Calculated properties

Task: estimate the PBEsol result for cubic AuSr2 (Fm-3m) (remark: without LO-TO splitting).
Answer: top zone-centre optical mode 124 cm⁻¹

Q: What does PET-OMat-S+D3(BJ) (machine-learned potential) give for In2GaAlAs4 (P-4m2)?
A: The volume per atom is 26 Å³/atom.